DFT results

amorphous oxide of In and Zn in the atomic ratio 2:1, O atom (bonded to 3 In and 1 Zn; 2.64 Å from the defect) at an O vacancy holding two H (charge 0; as two H on metals; the missing O was bonded to 2 In and 2 Zn; nearest metals Zn at 2.1 Å, In at 2.3 Å, In at 2.5 Å, In at 3.0 Å and Zn at 3.3 Å); DFT-r2SCAN (remark: such values missed their lab check; a learned potential made the glass; includes a lasting rearrangement of the glass); nuclear quadrupole coupling constant C_Q of ¹⁷O 3.60 MHz; η (EFG) 0.02
single cobalt adatom on Ta(110) whose surface layer is a quarter Zn; r2SCAN+rVV10 (remark: functionals disagree on its spin; the added element's arrangement is assumed); shortest adatom–Zn bond length at the global-minimum site 2.38 angstrom; height above the topmost atom of the clean surface at the most stable adsorption site 1.35 angstrom; Bader charge at the lowest-energy site -0.56 e; size of the adatom's Hirshfeld spin moment at its lowest-energy binding site 1.61 μB
MgO with a hydroxylated (111) face carrying bridging OH at an areal density of 13.1 nm⁻², C atom (in C5H7O2, which has no bond to the surface; bonded to 3 H and C; one of 2 alike) of reacted acetylacetone (enol) (split into C5H7O2 (with no bond to the surface) and H (on O)), surface coverage 1.09 nm⁻²; r2SCAN+rVV10 (remark: other products may be lower); bonded C–H distance 1.09 angstrom; d(C–C) 1.51 angstrom; height along the surface normal, measured from the adsorbate-free slab's topmost heavy atom 3.8 angstrom
OH- and H-passivated Si(100)-2×1 (one of each per dimer, OH lining one side of the row and H the other), C atom (in a molecule with no bond to the surface; bonded to 3 H and Si; one of 6 alike) of intact adsorbed SiMe3(NHSiMe3), surface coverage 0.85 nm⁻²; HSE06 ΔSCF on r2SCAN+rVV10 geometries (remark: its lab check passed, but had no case like this; the surface is metastable, as it has a lower form); BE(C 1s) relative to E_vac of the surface prior to adsorption (single-line experimental calibration) 288.93 eV
RuSi (Pm-3m), in shear on (110) along [1-10], other stresses relaxed; DFT-r2SCAN (remark: past the first instability in r2SCAN); strain normal to the shear plane at 14% shear strain 2.9 %; strain normal to the shear plane at 15.9% shear strain 3.6 %; strain normal to the shear plane at 17.5% shear strain 4.2 %; strain normal to the shear plane at 19.2% shear strain 4.8 %; strain normal to the shear plane at 21% shear strain 5.4 %
a-InGaZnO4 model prepared by cooling at 3 K/ps, O atom (bonded to 3 In and 1 Zn; 3.99 Å from the defect) at an O vacancy with one H 2.4 Å away (charge -1; as H on metal; the missing O was bonded to 2 Ga and 1 Zn; the metals nearest to the vacant site are Zn at 1.4 Å, Ga at 1.4 Å, Ga at 2.0 Å, Zn at 3.4 Å and Zn at 3.7 Å); DFT-r2SCAN (remark: such values missed their lab check; a learned potential made the glass; it may ionize in a larger cell; metals trap two of the electrons, and in HSE06 such forms are almost never as stable as charge +1); nuclear quadrupole coupling constant C_Q of ¹⁷O 1.89 MHz; η (EFG) 0.52
pristine monoclinic HfO2(001), surface Hf atom (bonded to 5 O, and to O and C of the adsorbate; 0.8 Å below the adsorbate-free surface's top heavy atom) beside intact adsorbed CO2, surface coverage 0.95 nm⁻²; HSE06 ΔSCF on r2SCAN+rVV10 geometries (remark: its lab check passed, but had no case like this; the surface is metastable, as it has a lower form; its calibration, in a metal, may not carry over; less sure for a transition metal in a compound); BE(Hf 4f7/2) relative to E_vac of the surface prior to adsorption (single-line experimental calibration) 22.47 eV
α-quartz SiO2 (P3221), F on O's site next to a vacancy of O, net spin 1 μB at charge 0 and 0 μB at charge -1, in a metastable form at charge 0; HSE06 + one-dimensional multiphonon theory (remark: it has rearranged away from the named sites; one vibration describes it poorly; from an extrapolated curve; other routes probably dominate; such values missed their lab check badly, and real capture can be far faster); hole capture cross-section σ_p at 300 K via direct multiphonon emission, defect charge q = -1 before capture 3.5e-19 cm²; hole capture cross-section σ_p at 150 K via direct multiphonon emission, defect charge q = -1 before capture 2.5e-19 cm²; hole capture cross-section σ_p at 450 K via direct multiphonon emission, defect charge q = -1 before capture 8.1e-19 cm²; C_p (300 K, direct multiphonon capture, defect charge q = -1 before capture) 2e-12 cm³/s; thermal activation energy of σ_p near 300 K, hole capture by the defect in charge state -1 0.04 eV
(10-10) surface of AlN with one NH2 group bound to each outermost aluminum atom and one hydrogen atom to each outermost nitrogen atom, C atom (in C2H3O2, which has no bond to the surface; bonded to 3 H and C) of reacted acetic acid (split into C2H3O2 (with no bond to the surface) and H (on N)), surface coverage 1.08 nm⁻²; PBEsol ΔSCF on r2SCAN+rVV10 geometries (remark: not checked against measurements; other products may be lower); C 1s XPS chemical shift referenced to the C atom bonded to C and 3 H in the free AcOH molecule -2.46 eV
subsurface interstitial O under the Si-terminated NbSi2(10-12) surface, the most weakly bound atom of an adsorbed layer of 9.8 O atoms/nm² (10 per cell), with the others left on the surface, most stable site 2.15 to 4.3 Å deep; rev-vdW-DF2 (remark: the layer reconstructs the surface, and other reconstructions may be lower); lowest of the three vibrational frequencies of O (host atoms fixed) 292 1/cm; middle of the three vibrational frequencies of O (host atoms fixed) 343 1/cm; vibrational wavenumber of O in the frozen host (highest of its three modes) 643 1/cm
hexagonal La2O3 (P-3m1), Al on La's site next to a vacancy of O, charge +1, at a 6-fold site of O, C1 but nearly Cs symmetry, local vibrational mode: the 2nd highest of 4, mainly a stretch of O-Al; DFT-r2SCAN (remark: its lab check passed, but had no case like this); ¹⁶O → ¹⁸O isotope shift of the harmonic frequency for an O atom 1.80 Å from the defect Al atom -19.3 1/cm
clean W(110), N atom (in C2H6N; bonded to 2 C, and to 2 W of the surface) of reacted Ta(NMe2)5 (split into C8H24N4Ta (on W) and C2H6N (on W)), surface coverage 0.88 nm⁻²; RPBE ΔSCF on r2SCAN+rVV10 geometries (remark: not checked against measurements; other products may be lower); core-level N 1s binding-energy shift (relative to N bonded to 2 C and Ta in gaseous Ta(NMe2)5, a mean over 5 such atoms, after adding the adsorbate-free surface's work function) 0.82 eV
GaP (F-43m) with Ge on 6.25% of the P sites (1.5×10²¹ cm⁻³), periodic array of neutral dopants, at the undoped r2SCAN lattice, no spin-orbit coupling; HSE06 on r2SCAN geometries (remark: this method missed its lab check); m_opt (pristine host, rigid-band model, equal hole density) 0.475 m_e; unscreened plasmon energy of the undoped host at matched hole density in the rigid-band approximation (RBA) 2.12 eV
InP, (C_P + Si_In) complex, ground-state configuration in each charge state; DFT-r2SCAN; Ω_rel at q = 0 -42.3 Å³; dE_f/dε for biaxial strain in the (001) plane, tension positive, q = 0 164 meV/%; strain sensitivity of the defect formation energy under [110] uniaxial tensile stress, signed minimum over orientations (q = 0) 72 meV/%; dE_f/dε for uniaxial stress ∥ [110] (ε > 0 in tension, q = 0, max. over orientations) 91 meV/%
P monomer on Rh(111); DFT-PBEsol; shortest distance to an Rh atom at the transition state of the lowest-barrier hop 2.18 angstrom; elevation above the unadsorbed surface's outermost atom at the activated state of the easiest hop 1.66 angstrom; Bader charge in the transition state (TS) of the easiest hop 0.17 e; absolute Hirshfeld spin moment of the adatom at the saddle point of the easiest hop 0.00 μB
fluorinated (111) surface of cubic bixbyite In2O3, 3.4 F atoms/nm², ligand transfer F* + HBr → Br* + HF, which hands Br to a top In atom (originally bonded to 3 O and 3 F), surface unit cell of 1.78 nm²; ωB97M-V//r2SCAN+rVV10 (remark: r2SCAN+rVV10 missed its lab check on barriers; a barrierless path may exist; the reagent may bind far more strongly at the surface's O); activation barrier relative to the adsorbed state 0.51 eV